* BiCrCl6 in C2, No. 5: r2SCAN+rVV10 average distance from the Cl site to its first coordination shell 2.362 angstrom
* GaCl2 in Cm: r2SCAN+rVV10 average distance from the Cl site to its first coordination shell 2.185 angstrom
* C6H6ClNO in P21, No. 4: rVV10 average distance from the Cl site to its first coordination shell 1.751 angstrom